Computed values

With r2SCAN, we obtain for tetragonal CoRhSr2Si2 (P-4m2) a DOS within ~0.4 eV of EF of 0.496 states/eV per atom. Calculations on a neutral Mg-on-In antisite in SrMg2InGe (I4mm) (25-atom cell) with r²SCAN+rVV10 yield a DOS within ~0.4 eV of EF of 0.245 states/eV per atom. With PET-MAD-S 1.6 (machine-learned potential), we obtain for Sc3As2Te (C2/m) a volume per atom of 22.1 Å³ per atom. With r²SCAN+SOC, we obtain for orthorhombic ZnSiSbAs (I2_12_12_1) a ΔHf of -0.12 eV atom⁻¹.